Simulation summary

HSE12s gives BAl3Sb2As2 (Cmm2) a calculated band gap of 0.40 eV.
r2SCAN meta-GGA predicts that BaSnScNbO6 (R3m) has a volume of 14.0 Å³/atom.
r2SCAN+D3(BJ) predicts that In2GaTeSe2 (Cm) (-1% [100] uniaxial strain) has a volume of 29.8 Å³/atom.
vdW-DF-cx predicts that MgCdSe2 (Amm2) (+1% biaxial strain parallel to (100)) has a volume of 28.6 Å³/atom.